{"compound": "W2Ir9Pt", "space_group": "P4/mmm", "method": "DFT (r2SCAN)", "Fermi-level density of states [per eV per atom]": 0.56}